* the reaction cyclo[CH2CH2CH2CHCHCH]* → chd* + H* on Ru(10-15), chd: 1,3-cyclohexadiene: rev-vdW-DF2 (remark: this method missed its lab check) intrinsic activation energy of the surface step, from the adsorbed reactant 0.18 eV
* dissociation of adsorbed HCOOH into adsorbed COOH and H on CO-precovered Rh(111) (6.0 CO per nm²), lateral cell area: 1.01 nm²: optB88-vdW//rev-vdW-DF2 (remark: the same calculation in rev-vdW-DF2 missed its lab check on clean surfaces' barriers) intrinsic activation energy of the surface step, from the adsorbed reactant 0.62 eV, transition-state energy relative to the separately adsorbed products 0.93 eV
* the reaction H2* → 2 H* on Mo(110) precovered with 2.3 (Cp) per nm², 1.75 nm² cell: optB88-vdW//rev-vdW-DF2 (remark: the same calculation in rev-vdW-DF2 missed its lab check on clean surfaces' barriers; an adsorbed state may be short-lived) intrinsic activation energy of the surface step, from the adsorbed reactant 0.04 eV
* CNH* → NH* + C* on Co/Si-terminated CoSi(100): r2SCAN+rVV10//rev-vdW-DF2 (remark: the same calculation in rev-vdW-DF2 missed its lab check; the slab's lower magnetic state isn't used) intrinsic activation energy of the surface step, from the adsorbed reactant 1.91 eV